Computed values

| formula | symmetry | method | remark | result |
|---|---|---|---|---|
| KSrSi2O6 | Fm-3m, cubic | r2SCAN | the magnetic order is undecided | total magnetic moment per atom 0.00 Bohr magnetons per atom |
| CoMn3N4 | C2/m, monoclinic | r2SCAN, harmonic | - | min ω_opt(Γ) (r2SCAN, < 0 if imaginary) 177 1/cm; maximum Γ-point phonon frequency ω_max (r²SCAN, no non-analytic term correction) 466 1/cm; softest cell-doubling zone-boundary phonon in r2SCAN (imaginary frequencies given as negative) 128 1/cm; frequency of the leading phonon instability in r²SCAN (negative, 0 if no mode is unstable) 0 1/cm; highest r2SCAN phonon frequency 531 1/cm; average phonon frequency ⟨ω⟩ calculated with r2SCAN 321 1/cm |
| Li12MgZn12In4Ge16 | I-43m, cubic | r2SCAN | - | optical transmission window width above the lowest-energy plasmon 0.00 eV; spectral bandwidth of optical hyperbolicity 0.00 eV; chroma √(a*² + b*²) 44; lightness L* 68; CIELAB red–green component 32; b* color value (+ yellow, − blue) 30 |
| RbVCl6(20-1) | C2/c, monoclinic | r2SCAN+rVV10 | - | surface energy 0.22 J m⁻² |
| Bi3Po2Te2 | R-3m, rhombohedral | r2SCAN+D4 | - | charge-current spin polarization Pj (majority spin positive) 0.00 %; r.m.s. velocity on the Fermi surface 6.91 10⁵ m/s; plasma frequency ωp along a 4.58 eV; intraband plasma frequency for b-axis polarisation 4.58 eV; c-axis plasma energy ħω_p 3.22 eV; lowest Drude plasma frequency in any crystal direction 3.22 eV |
| Ti3WC4 | P63/mmc | r2SCAN | - | shear modulus 218 GPa; Young's modulus 526 GPa |
| HfMn2Co4Si | P4/mmm, tetragonal | r2SCAN | - | heat of formation -0.37 eV atom⁻¹ |
| Pb2ThS4(110) | I-42d, tetragonal | r2SCAN | - | surface energy 0.41 J m⁻² |